Simulation summary

Formula & Symmetry & Functional & Bulk modulus in the random-phase approximation [GPa] \\
\hline
tetragonal W$_{3}$Be$_{4}$B$_{4}$ & I4/mmm, #139 & the RPA on the bulk modulus (on r2SCAN's orbitals) & 258 \\